First-principles data

AlN(10-10), clean surface, band of the antisymmetric N-C stretch of CH3 bonded to N (the highest in wavenumber of 3 such; one mode per cell) at the reacting site after the step Hf(NMe2)4 → Hf(NMe2)3* + NMe2*, 0.9 nm² cell by PBEsol (remark: not checked against measurements; the product may have lower forms) => infrared intensity (per cell, field normal to the surface) 3.2 km/mol